RPBE ΔSCF on r2SCAN+rVV10 geometries predicts that a Cl atom (in Cl4Mo; bonded to Mo) of reacted MoCl5 (split into Cl4Mo (on Ir and O) and Cl (on Ir)) on Ir(111)-(2×2) with 0.25 ML of O in fcc sites (adsorbed at a surface density of 0.98 × 10¹⁴ per cm²) (remark: not checked against measurements; other products may be lower) has a core-level Cl 2p3/2 binding-energy shift (relative to Cl bonded to H in gaseous HCl, after adding the adsorbate-free surface's work function) of -4.47 eV.

LAK on r2SCAN geometries gives an O atom (neighbours In at 2.14 Å (which has 4 O), In at 2.21 Å (6 O), In at 2.27 Å (5 O), In at 2.27 Å (6 O); 2.16 Å from the defect) at an O vacancy (charge +2; the missing O was bonded to 3 In and 1 Ga; nearest metals In at 2.1 Å, In at 2.2 Å, In at 2.6 Å, Ga at 2.6 Å and In at 3.6 Å) in amorphous In-Ga-O with In:Ga = 3:1 (remark: such values missed their lab check; a learned potential made the glass) a quadrupole coupling C_Q of ¹⁷O of 1.14 MHz and a field-gradient asymmetry η of 0.58.